Simulation summary

reduced-density amorphous InGaZnO4 (ρ = 5.24 g cm⁻³), O atom (bonded to 2 In and 2 Zn at 1.90 to 2.23 Å), sample 5, generated by quenching, no defect introduced
functional: r2SCAN with semicore states
remark: such values missed their lab check; a learned potential made the glass
nuclear quadrupole coupling constant C_Q of ¹⁷O: 4.23 MHz